First-principles data

Within r²SCAN, Zr2O3(TeO3) in P2_1 is found to have an electronic dielectric constant of 4.97, a frequency of the lowest Γ-point optical mode of 92 1/cm and a max. Gamma-point phonon frequency (incl. LO/TO splitting) of 763 1/cm.

Within r²SCAN, Zr(TeO3)2 in P21 is found to have an electronic dielectric constant of 3.98, a frequency of the lowest Γ-point optical mode of 42 1/cm and a max. Gamma-point phonon frequency (incl. LO/TO splitting) of 879 1/cm.

Lu2GaAlO6 in P21/c was studied in HSE06, where its electronic dielectric constant equals 3.83, its frequency of the lowest Γ-point optical mode equals 87 1/cm and its max. Gamma-point phonon frequency (incl. LO/TO splitting) equals 720 1/cm.

α-Sr3(PO4)2 in R-3m was studied in HSE06, where its electronic dielectric constant equals 2.88, its frequency of the lowest Γ-point optical mode equals 60 1/cm and its max. Gamma-point phonon frequency (incl. LO/TO splitting) equals 1175 1/cm.

Within r²SCAN, ordered ScGa0.5Al0.5O3 in P2_1/c is found to have an electronic dielectric constant of 4.29, a frequency of the lowest Γ-point optical mode of 123 1/cm and a max. Gamma-point phonon frequency (incl. LO/TO splitting) of 781 1/cm.